First-principles data

| Crystal | Symmetry | System | Functional | Remark | Equilibrium activation energy of diffusion by W vacancies, from its most stable site (W-rich) [eV] | Equilibrium activation energy of diffusion by W vacancies, from its most stable site (C-rich) [eV] |
|---|---|---|---|---|---|---|
| W2C | P-31m | germanium impurity atoms dissolved, rich limits from the elemental reference phases or the onset of spontaneous vacancy formation, neglecting secondary compound phases | r2SCAN | this method missed its lab check | 3.20 | 3.16 |